Calculated properties

TiHfTaGe₆ (space group P2), at a pressure of 4.5 GPa / DFT-r2SCAN / distance from tantalum to the furthest atom in its first coordination sphere 2.859 Å / relative volume change -3.004 %
TaW₅ (space group Cmmm), -3.6% strain applied along the [001] axis / DFT-r2SCAN / distance from tantalum to the furthest atom in its first coordination sphere 2.806 Å / mean ε_trans 1.209 %
TaPt (space group Pmma), -2% strain applied along the [001] axis / DFT-r2SCAN / distance from tantalum to the furthest atom in its first coordination sphere 2.950 Å / mean ε_trans 0.573 %
Ta₂ZnAl (space group Amm2), (001) plane strained biaxially by +3% / DFT-r2SCAN / distance from tantalum to the furthest atom in its first coordination sphere 3.095 Å / εzz (z normal to the (001) plane) -2.221 %
fergusonite LuTaO₄ (space group C2/c), -1.5% strain applied along the [001] axis / DFT-r2SCAN / distance from tantalum to the furthest atom in its first coordination sphere 1.939 Å / mean ε_trans 0.476 %
M'-YTaO₄, (010) plane strained biaxially by -1.5% / DFT-r2SCAN / distance from tantalum to the furthest atom in its first coordination sphere 2.196 Å / εzz (z normal to the (010) plane) 1.479 %